r2SCAN gives a (101)-oriented SrRhGa surface (space group P4/nmm, tetragonal) (3.7 Å thin film) an average nearest-neighbour interatomic distance of 2.625 Å, a distance between the top and bottom atomic planes of the slab of 3.113 Å and a minimum atomic pair distance r_min of 2.424 Å.
r2SCAN predicts that a (101)-oriented Nb2Si surface (space group I4/mcm, tetragonal) (7.8 Å thin film) has an average nearest-neighbour interatomic distance of 2.592 Å, a distance between the top and bottom atomic planes of the slab of 6.180 Å and a minimum atomic pair distance r_min of 2.529 Å.
r2SCAN predicts that a (10-10)-oriented MgSc4PtCu2 surface (space group R-3m, rhombohedral) (6.7 Å thin film) has an average nearest-neighbour interatomic distance of 2.701 Å, a distance between the top and bottom atomic planes of the slab of 6.083 Å and a minimum atomic pair distance r_min of 2.545 Å.
r2SCAN predicts that a (110)-oriented MnRh2Ga surface (space group Fm-3m, cubic) (6.3 Å thin film) has an average nearest-neighbour interatomic distance of 2.554 Å, a distance between the top and bottom atomic planes of the slab of 4.401 Å and a minimum atomic pair distance r_min of 2.492 Å.
r2SCAN predicts that a (100)-oriented V8W surface (space group I4/mmm, tetragonal) (8.9 Å thin film) has an average nearest-neighbour interatomic distance of 2.518 Å, a distance between the top and bottom atomic planes of the slab of 7.197 Å and a minimum atomic pair distance r_min of 2.458 Å.
PBEsol gives a (100) slab of RuAl8 (t_film ≈ 13 Å, surface ∥ parent {110}_cubic, outermost Al → Ti) an average nearest-neighbour interatomic distance of 2.664 Å, a thickness excluding van der Waals radii of 11.16 Å and a first-neighbor distance from a substitutional site to the film's host atoms of 2.665 Å.
r2SCAN predicts that a (001)-oriented MoNiSi surface (space group Pnma, orthorhombic) (10.4 Å thin film) has an average nearest-neighbour interatomic distance of 2.350 Å, a distance between the top and bottom atomic planes of the slab of 9.211 Å and a minimum atomic pair distance r_min of 2.233 Å.
r2SCAN gives the (110) surface of SrCa5Zn4 (space group P4/mmm) (10.4 Å film) an average nearest-neighbour interatomic distance of 3.137 Å, a distance between the top and bottom atomic planes of the slab of 9.268 Å and a minimum atomic pair distance r_min of 3.013 Å.
r2SCAN gives the (110) surface of Mo8Ru (space group I4/mmm) (6.6 Å film) an average nearest-neighbour interatomic distance of 2.644 Å, a distance between the top and bottom atomic planes of the slab of 4.318 Å and a minimum atomic pair distance r_min of 2.632 Å.
HSE06 predicts that a (110)-oriented Bi2Ge2O7 surface (space group C2/m, monoclinic) (5.7 Å thin film) has an average nearest-neighbour interatomic distance of 1.824 Å, a distance between the top and bottom atomic planes of the slab of 4.165 Å and a minimum atomic pair distance r_min of 1.722 Å.
r2SCAN gives the (11-20) surface of YNi4GaAl2 (space group R-3m) (6.0 Å film) an average nearest-neighbour interatomic distance of 2.432 Å, a distance between the top and bottom atomic planes of the slab of 4.434 Å and a minimum atomic pair distance r_min of 2.314 Å.
r2SCAN predicts that the (100) surface of Ta4In (space group C2/m) (20.3 Å film) has an average nearest-neighbour interatomic distance of 2.814 Å, a distance between the top and bottom atomic planes of the slab of 18.52 Å and a minimum atomic pair distance r_min of 2.726 Å.
r2SCAN gives the (10-10) surface of wurtzite CdSe (space group P63mc) (3.7 Å film) an average nearest-neighbour interatomic distance of 2.583 Å, a distance between the top and bottom atomic planes of the slab of 1.875 Å and a minimum atomic pair distance r_min of 2.583 Å.
r2SCAN gives a (10-10)-oriented CuPtF6 surface (space group R-3, rhombohedral) (5.8 Å thin film) an average nearest-neighbour interatomic distance of 1.876 Å, a distance between the top and bottom atomic planes of the slab of 6.758 Å and a minimum atomic pair distance r_min of 1.720 Å.
r2SCAN predicts that a (100)-oriented Sr4Sb2O surface (space group I4mm, tetragonal) (12.3 Å thin film) has an average nearest-neighbour interatomic distance of 2.800 Å, a distance between the top and bottom atomic planes of the slab of 10.57 Å and a minimum atomic pair distance r_min of 2.468 Å.
r2SCAN gives a (11-20)-oriented Zr2GaN surface (space group R3m, rhombohedral) (4.8 Å thin film) an average nearest-neighbour interatomic distance of 2.267 Å, a distance between the top and bottom atomic planes of the slab of 3.172 Å and a minimum atomic pair distance r_min of 2.063 Å.
r2SCAN predicts that a (10-10)-oriented V4Au2CN surface (space group P-3m1, trigonal) (5.0 Å thin film) (remark: doubtful) has an average nearest-neighbour interatomic distance of 2.146 Å, a distance between the top and bottom atomic planes of the slab of 3.947 Å and a minimum atomic pair distance r_min of 1.953 Å.
r2SCAN gives the (10-10) surface of ScCo2 (space group P63/mmc) (12.4 Å film) an average nearest-neighbour interatomic distance of 2.513 Å, a distance between the top and bottom atomic planes of the slab of 11.35 Å and a minimum atomic pair distance r_min of 2.305 Å.
HSE06 predicts that a (100)-oriented Na2TlPO4 surface (space group I-42m, tetragonal) (8.4 Å thin film) has an average nearest-neighbour interatomic distance of 1.876 Å, a distance between the top and bottom atomic planes of the slab of 7.181 Å and a minimum atomic pair distance r_min of 1.527 Å.
PBEsol gives the (110) surface of Au2Ag7Ga2 (space group C2/m) (9.3 Å film) an average nearest-neighbour interatomic distance of 2.661 Å, a distance between the top and bottom atomic planes of the slab of 7.977 Å and a minimum atomic pair distance r_min of 2.613 Å.
r2SCAN gives a (001)-oriented Ca2BN2F surface (space group Pnma, orthorhombic) (5.0 Å thin film) an average nearest-neighbour interatomic distance of 1.776 Å, a distance between the top and bottom atomic planes of the slab of 7.005 Å and a minimum atomic pair distance r_min of 1.336 Å.
r2SCAN gives a (100)-oriented Hg2As3Br surface (space group C2/c, monoclinic) (8.0 Å thin film) an average nearest-neighbour interatomic distance of 2.480 Å, a distance between the top and bottom atomic planes of the slab of 6.358 Å and a minimum atomic pair distance r_min of 2.440 Å.
r2SCAN gives a (010)-oriented Mo3GeSi5 surface (space group Imm2, orthorhombic) (9.6 Å thin film) an average nearest-neighbour interatomic distance of 2.558 Å, a distance between the top and bottom atomic planes of the slab of 8.013 Å and a minimum atomic pair distance r_min of 2.503 Å.
HSE06 gives a (11-20)-oriented KAsSeO6 surface (space group P312, trigonal) (4.8 Å thin film) an average nearest-neighbour interatomic distance of 1.788 Å, a distance between the top and bottom atomic planes of the slab of 4.136 Å and a minimum atomic pair distance r_min of 1.604 Å.